Calculated properties

crystal  system  method  remark  net Cu GPC at 400 °C [atoms/nm²]
thermal ALD of copper films on the Cu(111) substrate by sequential exposures to [Cu(acac)2] and N2H4  doses: 10 Pa for 2 s then 100 Pa for 10 s, with 5 s purges, acac: acetylacetonate  a mean-field microkinetic model on optB88-vdW//rev-vdW-DF2 (worse than guessing on published processes)  this model missed its lab check; the precursor already loosens a ligand as it lands; the model has no sink for the precursor's carbon, so any that stays limits growth; self-limited growth  5.8